At the PBEsol level, ScAgSi (P-6m2) shows a formation energy of -0.52 eV/atom.

According to LAK, tetragonal MgMoAu2 (P4/mmm) (remark: doubtful: it includes the strain energy of another functional's geometry) has a formation energy of 0.03 eV/atom.

At the PBEsol level, monoclinic Lu3ScHf2C4 (C2) shows a formation energy of -0.54 eV/atom.

At the PBEsol level, cubic MgCu3B (Pm-3m) shows a formation energy of 0.05 eV/atom.

At the rev-vdW-DF2 level, monoclinic PtTeBr2 (P2_1/m) shows a formation energy of -0.47 eV/atom.

At the PBEsol level, tetragonal CdIn2SiP4 (I-42m) shows a formation energy of -0.21 eV/atom.

At the PBEsol level, tetragonal PdPt2Al3 (P4/mmm) shows a formation energy of -0.93 eV/atom.

At the OFR2 level, trigonal In4Bi (P-3m1) shows a formation energy of 0.04 eV/atom.

According to PBEsol, tetragonal CsKLi2Se2 (P4mm) has a formation energy of -1.21 eV/atom.

According to PBEsol, tetragonal MgTaIr2 (P4/mmm) has a formation energy of -0.51 eV/atom.

At the PBEsol level, SrGa2Se2Te2 (Cccm) shows a formation energy of -0.87 eV/atom.

At the PBEsol level, Li2AlGaSe4 (I-4) shows a formation energy of -0.97 eV/atom.

According to r2SCAN, hexagonal Cr2ZnB (P6_3/mmc) has a formation energy of 0.21 eV/atom.

At the MS2 level, CsBeBrCl2 (Cc) (remark: doubtful: it includes the strain energy of another functional's geometry) shows a formation energy of -1.74 eV/atom.

According to PET-OMat-S (machine-learned potential), orthorhombic Nb2CSi (Pmn2_1) has a formation energy of -0.36 eV/atom.

At the RPA@r2SCAN level, Sc3Zr (P-6m2) (remark: doubtful: it includes the strain energy of another functional's geometry) shows a formation energy of 0.02 eV/atom.

At the SG4 level, tetragonal HfTiIr2Ag2Ga2 (P-4m2) shows a formation energy of -0.41 eV/atom.

At the r2SCAN level, orthorhombic V2Al5Zn (Cmmm) shows a formation energy of -0.27 eV/atom.

At the HSE06 level, monoclinic HfNbVN3 (Cm) (remark: doubtful: it includes the strain energy of another functional's geometry) shows a formation energy of -1.22 eV/atom.

At the PET-OMAD-S (machine-learned potential) level, rhombohedral ordered MgSe0.5Te0.5 (R3m) shows a formation energy of -1.00 eV/atom.

According to PBEsol, tetragonal Mg2LaZn2 (I4/mmm) has a formation energy of -0.21 eV/atom.

According to PET-MAD-S 1.6 (machine-learned potential), HgInAlTe4 (I-4) has a formation energy of -0.46 eV/atom.

According to LAK, YNiLiSi2 (I-4m2) has a formation energy of -0.58 eV/atom.

At the SevenNet-0 (machine-learned potential) level, orthorhombic Ga3AsS2 (Immm) (remark: doubtful: it relaxed to a cell whose proportions differ from the given one's by over 8%) shows a formation energy of -0.29 eV/atom.

Experiment gives ZnSnAs2 (I-42d) a formation enthalpy of -0.152 eV/atom. At the r2SCAN level, rhombohedral ZnSnAs2 (zinc tin arsenide) (R3m) shows a formation energy of -0.22 eV/atom.

At the HSE06 level, tetragonal ScAuAg2 (P4mm) shows a formation energy of -0.37 eV/atom.

According to LDA, MoFe2InN (P4/mmm) (remark: doubtful: it includes the strain energy of another functional's geometry) has a formation energy of -0.29 eV/atom.

At the r2SCAN+SOC level, hexagonal HfPdGa (P-6m2) shows a formation energy of -0.69 eV/atom.

According to r2SCAN, tetragonal Ca2AlC4 (I4/mmm) has a formation energy of 1.26 eV/atom.

According to PBEsol, HgZn3Se3Te (R3m) has a formation energy of -0.47 eV/atom.

According to HSE06, orthorhombic Ca2RhSi (Amm2) (remark: doubtful: it includes the strain energy of another functional's geometry) has a formation energy of -0.63 eV/atom.

According to PBEsol, orthorhombic BeHgCdSe3 (Imm2) has a formation energy of -0.46 eV/atom.